When InO7VY2 (Cm, No. 8) is calculated with SCAN (remark: doubtful), the orientationally averaged effective hole mass (harmonic average) is 3.640 m_e. We ran SevenNet-0 (machine-learned potential) on Au3Bi3In2Sn (P3m1) and found that its GH is 7.24 GPa, its VRH-averaged elastic modulus E is 20.77 GPa, its C11 is 62.86 GPa, its C12 is 48.36 GPa, its C13 is 49.20 GPa and its C33 is 59.90 GPa.